First-principles data

crystal	symmetry	system	functional	remark	result
RhFe$_{5}$	C2/m	(100)-oriented surface, 8.6 Å film	DFT-r2SCAN	-	net magnetic moment μ 2.63 μB per atom
Cs2RbInI4	P2/m	neutral Rb-on-Cs antisite (site 2 of 2), 32-atom cell, from the pure elements	DFT-PBEsol	-	defect formation enthalpy ΔH$_{f}$ 0.10 eV
silver aluminate	-	(100)-oriented film, about 11 Å thick, with Au for the outermost Ag	MS0	-	CBM depth below vacuum 4.14 eV
Ta$_{4}$N$_{5}$	-	(100)-oriented film, about 14 Å thick, with C for the outermost N	HSEsol	-	calculated energy band gap 0.00 eV
Zn$_{4}$Cr	-	(110)-oriented film, about 13 Å thick ({210} on the underlying cubic axes), with Cd for the outermost Zn	DFT-HSE06	-	E$_{vac}$ − E$_{F}$ 3.52 eV
SnIn$_{3}$	Pm$\bar{3}$m	(111)-oriented surface, 13.6 Å film	r2SCAN+SOC	doubtful	electronic density of states near the Fermi level (within about 0.2 eV) 0.520 states/eV per atom
BaI$_{2}$O$_{6}$	C2/c	-	DFT-r2SCAN	-	calculated largest spacing between adjacent energy levels near the Fermi level 4.127 eV; calculated E$_{LUMO}$ − E$_{HOMO}$ 4.127 eV
Al$_{7}$GaN$_{8}$	Fmm2	neutral aluminum vacancy defect (v$_\text{Al}$) (site 2 of 4), 48-atom cell	DFT-r2SCAN	doubtful: the moment doesn't fit the electron count, so bands are partly filled on this k-mesh	total spin magnetic moment of the cell 2.778 Bohr magnetons; maximum spin magnetic moment on a single atom 0.427 Bohr magnetons
MoSSe	Pnnm	-	r2SCAN+D3(BJ)	-	hole conductivity effective mass (directional harmonic mean) 0.833 m₀
Pb$_{4}$Se$_{3}$	C2/m	-	DFT-PBEsol	-	calculated energy band gap 0.00 eV
chalcopyrite silver indium sulfide	-	scandium on the indium site (Sc$_\text{In}$), 1 in 8	rev-vdW-DF2	doubtful: it includes the strain energy of another functional's geometry	substitutional energy -2.90 eV
actinium oxide	P$\bar{3}$m1	sulfur on the oxygen site (S$_\text{O}$) (6-fold site), 1 in 27	DFT-HSE06	-	lattice constant a 4.093 Å; unit cell dimension c 6.444 Å; mean distance between the dopant and its 6 nearest neighbours 2.946 Å; relative change in volume per atom 2.748 %